{"formula": "Sn₂TiO₄", "sg": "No. 135", "xc": "r²SCAN", "average self-force constant of Ti [N/m]": 287, "average self-force constant of Sn [N/m]": 175, "average self-force constant of O [N/m]": 173}
{"formula": "MnGa₂Se₄ (manganese gallium selenide)", "sg": "No. 121", "xc": "r²SCAN", "average self-force constant of Mn [N/m]": 104, "average self-force constant of Ga [N/m]": 148, "average self-force constant of Se [N/m]": 125}
{"formula": "Y2Mn2O7", "sg": "Fd-3m", "xc": "r²SCAN+U", "average self-force constant of Y [N/m]": 231, "average self-force constant of Mn [N/m]": 409, "average self-force constant of O [N/m]": 215}
{"formula": "RhGaMgO₄", "sg": "No. 74", "xc": "r²SCAN", "average self-force constant of Mg [N/m]": 196, "average self-force constant of Ga [N/m]": 318, "average self-force constant of Rh [N/m]": 529, "average self-force constant of O [N/m]": 249}
{"formula": "MoW₃Se₄S₄", "sg": "No. 156", "xc": "r²SCAN+rVV10", "average self-force constant of W [N/m]": 408, "average self-force constant of Mo [N/m]": 382, "average self-force constant of Se [N/m]": 208, "average self-force constant of S [N/m]": 216}
{"formula": "Bi2GeSe4", "sg": "R-3m", "xc": "r²SCAN+rVV10", "average self-force constant of Bi [N/m]": 89, "average self-force constant of Ge [N/m]": 37, "average self-force constant of Se [N/m]": 72}
{"formula": "V₂BiYO₈", "sg": "No. 119", "xc": "r²SCAN", "average self-force constant of Y [N/m]": 185, "average self-force constant of Bi [N/m]": 154, "average self-force constant of V [N/m]": 788, "average self-force constant of O [N/m]": 225}
{"formula": "Y2MnPdO6", "sg": "P21/c", "xc": "r²SCAN+U", "average self-force constant of Y [N/m]": 197, "average self-force constant of Mn [N/m]": 415, "average self-force constant of Pd [N/m]": 255, "average self-force constant of O [N/m]": 169}